Simulation summary

moganite (O2Si) [C2/c] ((010) biaxial strain, ε_∥ = +1.5%, ε_⊥ = 0) was studied in r²SCAN+D3(BJ)-ATM, where its static dielectric constant equals 4.4. As measured, unstrained O2Si (amorphous, quartz glass) has a static permittivity of 3.8.
Within DFT (PBEsol), CaTaVO6 [Cm] is found to have a static dielectric constant of 10.0.
AgBS2 [I-42d] was studied in DFT (r2SCAN), where its static dielectric constant equals 9.4.
HgMoO4 [C2/c] (+1.6% strain applied along the [100] axis) was studied in DFT (r2SCAN), where its static dielectric constant equals 12.3.
Ca3MgTe4 [P-43m] was studied in DFT (PBEsol), where its static dielectric constant equals 6.9.
Within DFT (r2SCAN), Br6K2LaRb [R3] (biaxially strained by +0.5% in the (0001) plane) is found to have a static dielectric constant of 5.3.
Within DFT (PBEsol), LaNbO4 [Cmc21] is found to have a static dielectric constant of 114.3. As measured, LaNbO4 (C2/c) has a static permittivity of 20 (ceramic, at microwave frequency).
Within DFT (PBEsol), Ba4Cl4ISb [Cm] is found to have a static dielectric constant of 9.7.
Within DFT (PBEsol), BN4PSi [R3] is found to have a static dielectric constant of 6.7.
GaO4V [Fd-3m] was studied in DFT (PBEsol), where its static dielectric constant equals 11.8.
Cs2H5KOZr [I4mm] was studied in DFT (r2SCAN), where its static dielectric constant equals 9.8.
Within r²SCAN+D3(BJ), ordered Cs1.5Rb0.5Te [P-4m2] (biaxially strained by +1.5% in the (001) plane) is found to have a static dielectric constant of 5.8.
CsNaMgO2 [C2/c] was studied in r²SCAN+D3(BJ)-ATM, where its static dielectric constant equals 10.1.
SrO3 [Aea2] (at 5 GPa) was studied in DFT (PBEsol), where its static dielectric constant equals 8.9.
In2S3SnTe2 [P1] was studied in DFT (PBEsol) (remark: doubtful), where its static dielectric constant equals 13.0.
BrH4INa2O2 [Pmm2] was studied in DFT (PBEsol) (remark: doubtful: two programs disagree under PBEsol), where its static dielectric constant equals 5.7.
Within DFT (PBEsol), Cd2GeO4 [I-42m] is found to have a static dielectric constant of 8.6.
BrHIK [P63mc] was studied in r²SCAN+D3(BJ), where its static dielectric constant equals 7.3.
Within DFT (PBEsol), Ga2Se2Te [I41md] (+0.5% strain applied along the [001] axis) is found to have a static dielectric constant of 10.0.
Within DFT (r2SCAN), CdMg2O6Zn3 [P3m1] ((10-10) biaxial strain, ε_∥ = +1.6%, ε_⊥ = 0) is found to have a static dielectric constant of 21.9.
Within DFT (PBEsol), AtH2Na3 [I4/mmm] is found to have a static dielectric constant of 10.0.
Within DFT (PBEsol), RbMgCl3 [Pm-3m] is found to have a static dielectric constant of 9.4.
Within DFT (r2SCAN), Ca6Se8Zr [Fm-3m] is found to have a static dielectric constant of 12.4.
Within DFT (PBEsol), Cl6SrTh [R-3] ([11-20]–[0001] shear strain: +1.5%) is found to have a static dielectric constant of 7.5.